Ti8GeSi7 [P-1], oxygen interstitial (O_i); r²SCAN; binding energy Eb of one inserted O atom 1.61 eV; ΔV_rel(O_i) 10.3 Å^3; change in total magnetic moment of the cell on adding one O atom 0.00 μB
Ca3Pt3Ga [Cmcm], interstitial O; r²SCAN; binding energy Eb of one inserted O atom 4.08 eV; ΔV_rel(O_i) 8.4 Å^3; change in total magnetic moment of the cell on adding one O atom 0.00 μB
magnesium cadmium telluride (Mg4CdTe5) [P3m1], oxygen interstitial (O_i); r2SCAN+rVV10; binding energy Eb of one inserted O atom 1.43 eV; ΔV_rel(O_i) -0.6 Å^3; change in total magnetic moment of the cell on adding one O atom 0.00 μB
AlZr2C MAX phase, oxygen interstitial (O_i); r²SCAN; binding energy Eb of one inserted O atom 4.69 eV; ΔV_rel(O_i) 5.4 Å^3; change in total magnetic moment of the cell on adding one O atom 0.00 μB
TiGeSi [C2/c], interstitial O; LDA; binding energy Eb of one inserted O atom 1.76 eV; ΔV_rel(O_i) 8.0 Å^3; change in total magnetic moment of the cell on adding one O atom 0.00 μB
cadmium zinc oxide (Cd5ZnO6) [C2/m], oxygen self-interstitial (O_i); r²SCAN; binding energy Eb of one inserted O atom -1.28 eV; ΔV_rel(O_i) 14.5 Å^3; change in total magnetic moment of the cell on adding one O atom 0.00 μB
ZrTiAl [P63/mmc], interstitial O; r²SCAN; binding energy Eb of one inserted O atom 4.41 eV; ΔV_rel(O_i) 3.0 Å^3; change in total magnetic moment of the cell on adding one O atom 0.00 μB
Sc8C4N [R-3m], oxygen interstitial (O_i); r²SCAN; binding energy Eb of one inserted O atom 6.72 eV; ΔV_rel(O_i) -6.0 Å^3; change in total magnetic moment of the cell on adding one O atom -0.03 μB
magnesium indium nitride (Mg6In2N) [P4/mmm], oxygen interstitial (O_i); GGA-PBEsol; binding energy Eb of one inserted O atom 4.40 eV; ΔV_rel(O_i) -5.0 Å^3; change in total magnetic moment of the cell on adding one O atom 0.00 μB
nickel iridium silicide (NiIr3Si2) [P-4m2], oxygen interstitial (O_i); r²SCAN; binding energy Eb of one inserted O atom -0.02 eV; ΔV_rel(O_i) 9.6 Å^3; change in total magnetic moment of the cell on adding one O atom 0.00 μB
Zr6As2O [C2/m], oxygen self-interstitial (O_i); r²SCAN; binding energy Eb of one inserted O atom 5.72 eV; ΔV_rel(O_i) -0.6 Å^3; change in total magnetic moment of the cell on adding one O atom 0.00 μB
LaPd2Al10 intermetallic [Fmmm], oxygen interstitial (O_i); MS2; binding energy Eb of one inserted O atom 3.94 eV; ΔV_rel(O_i) 0.5 Å^3; change in total magnetic moment of the cell on adding one O atom 0.00 μB
titanium vanadium carbide (Ti5VC4) [C2/m], oxygen interstitial (O_i); r²SCAN; binding energy Eb of one inserted O atom 6.37 eV; ΔV_rel(O_i) -0.1 Å^3; change in total magnetic moment of the cell on adding one O atom 0.00 μB
nickel boride (Ni7B3) [P63mc], oxygen interstitial (O_i); r²SCAN; binding energy Eb of one inserted O atom -0.54 eV; ΔV_rel(O_i) 12.8 Å^3; change in total magnetic moment of the cell on adding one O atom 0.00 μB
Cu3AsTe4 [I-42m], interstitial O; r2SCAN+rVV10 (remark: with the framework broken); binding energy Eb of one inserted O atom 0.72 eV
calcium gadolinium oxide (CaGd4O7) [P-1], oxygen self-interstitial (O_i); r²SCAN; binding energy Eb of one inserted O atom -0.30 eV; ΔV_rel(O_i) 2.6 Å^3; change in total magnetic moment of the cell on adding one O atom 0.00 μB